Compound, Space group, Case, Method, Remark, Result, measured
tetragonal CdMg₄Te₅, "I4̄, #82", -, r²SCAN, -, ion-clamped dielectric constant (r²SCAN) 5.37, -
tetragonal CuGdF₆, "I4/m, #87", -, r²SCAN, -, ΔEf -3.0 eV/atom, -
monoclinic Al₂CuCl₇, "Cc, #9", -, r2SCAN+rVV10, -, theoretical density 2.49 g/cm3; E_hull (compound itself excluded from the hull) 32 meV/atom; E_coh 3.66 eV/atom, -
Pr2Hf4O11, C2, -, GGA-PBE, 4f moments left out, magnetic moment per atom 0.0 Bohr magnetons per atom, -
cubic potassium astatide (KAt), "Pm3̄m, #221", -, r²SCAN, -, magnetic moment per atom 0.0 Bohr magnetons per atom, -
tetragonal VLiN₂, "P4/nmm, #129", -, HSE, -, ΔEf -0.9 eV/atom, -
monoclinic erbium disilicate (Er₂Si₂O₇), "C2/m, #12", -, HSE, 4f levels left out, calculated band-gap energy 6.7 eV, -
orthorhombic Au₂TeS, "Pmn2₁, #31", -, r2SCAN+D4, -, ΔEf -0.1 eV/atom, -
cubic Pd₄Ti₃Sb₄, "P4̄3m, #215", -, GGA-PBE, -, mean atomic volume 22 Å³/atom, -
tetragonal YbSb₂O₄Cl, "P4/mmm, #123", -, r²SCAN, -, magnetic moment per atom 0.0 Bohr magnetons per atom, -
cubic NaRb₃CsI₃, "Pm3̄m, #221", -, r2SCAN+rVV10, -, magnetic moment per atom 0.0 Bohr magnetons per atom, -
Mn2TiMoO6, P1, -, r2SCAN+U, -, ΔEf -2.4 eV/atom, -
monoclinic Nb₃K₂Cl₉, "C2/m, #12", -, r2SCAN+rVV10, -, mean atomic volume 25 Å³/atom, -
monoclinic BeCuBa₃O₅, "P2₁/m, #11", -, "the learned potential PET-MAD, at its own relaxed structure and not DFT's", -, MLIP-relaxed volume 17.80 Å³/atom; MLFF-predicted E_form after MLFF relaxation -2.422 eV/atom; energy relative to competing phases from a machine-learning potential at its own optimized geometries 70 meV/atom, -
monoclinic Al₄AsP₃, "Pm, #6", -, r2SCAN with spin-orbit coupling, -, r2SCAN spin splitting at the conduction band minimum 0.000 meV; Rashba coupling strength αR at the bottom of the conduction band in r2SCAN 0.03 eV Å; r2SCAN VBM valley splitting 0.000 meV, -
orthorhombic VInCu₂Ba₄O₁₀, "Fmm2, #42", -, r²SCAN, -, modulus of rigidity 46 GPa; E-modulus 120 GPa, -
(110) cubic ZnHf surface, "Pm3̄m, #221", -, r²SCAN, -, surface formation energy 1.9 J/m², -
vacancy-ordered double perovskite rubidium hexabromostannate, -, -, HSE, -, calculated minimum direct band gap 2.23 eV; bandgap calculated with spin–orbit coupling (SOC) 2.12 eV, -
orthorhombic Cu₂Co₃Th, "Amm2, #38", -, r²SCAN, -, theoretical density 10.16 g/cm3; E_hull (compound itself excluded from the hull) 21 meV/atom; E_coh 4.73 eV/atom; N(EF) 0.72 per eV per atom, -
orthorhombic GeTa₂O₆, "Pmn2₁, #31", -, r²SCAN, -, theoretical density 7.76 g/cm3; E_hull (compound itself excluded from the hull) 144 meV/atom; E_coh 6.66 eV/atom, -
orthorhombic VTiNaO₅, "Pmn2₁, #31", -, r2SCAN+rVV10, -, magnetic moment per atom 0.0 Bohr magnetons per atom, -
CsTi2OTe2, P4/mmm, "double counting: fixed, kelvin: 600", "PBEsol+DMFT at 600 K with a fixed double counting, paramagnetic", -, "band gap of the paramagnetic state from DMFT 0.0 eV; DMFT mass enhancement 1.7; DMFT electronic specific heat coefficient per formula unit 11.2 mJ/(mol K²); largest long-time local moment (z component, paramagnetic DMFT) 0.5 μ_B; maximum root-mean-square z component of the instantaneous local moment in DMFT 1.59 μ_B", -
tetragonal AlGaP₂, "P4̄m2, #115", -, r²SCAN, -, theoretical density 3.22 g/cm3; E_hull (compound itself excluded from the hull) 4 meV/atom; E_coh 3.93 eV/atom, -
Mg2VB6, P6/mmm, -, r²SCAN, -, mean atomic volume 9 Å³/atom, -
monoclinic lead zinc tungstate (Pb₂ZnWO₆), "C2, #5", -, r²SCAN, -, theoretical density 9.06 g/cm3; E_hull (compound itself excluded from the hull) 33 meV/atom; E_coh 5.01 eV/atom, -
tetragonal In₄IrMgLa, "P4/mmm, #123", -, r²SCAN, -, ΔEf -0.5 eV/atom, -
EuInN, P4/nmm, -, r²SCAN, -, modulus of rigidity 45 GPa; E-modulus 113 GPa, -
SrPa2O6, P63/mcm, -, r²SCAN, -, ΔEf -3.7 eV/atom, -
triclinic AlGaSi₂O₆, "P1, #1", -, r²SCAN, -, calculated band-gap energy 4.3 eV, -
rhombohedral SnFe₂CoO₆, "R3, #146", -, r2SCAN+U, -, E_AFM − EFM at the same geometry -123.7 meV per magnetic atom; shift in FM stabilisation energy relative to antiparallel order for each 1% of volume expansion 3.91 meV per magnetic atom; relative volume excess of the ferromagnetic state over the antiparallel spin state 0.87 %; FM/AFM ratio of local magnetic moment magnitudes 1.02, -
Lu2MgTiO6, Ibca, -, r2SCANh, -, calculated minimum direct band gap 4.19 eV; theoretical density 7.11 g/cm3; E_hull (compound itself excluded from the hull) 90 meV/atom, -
marcasite-type iron diselenide, "Pnnm, #58", -, r²SCAN, -, theoretical density 7.19 g/cm3; E_coh 3.54 eV/atom, density 7.134 g/cm³ (300 K)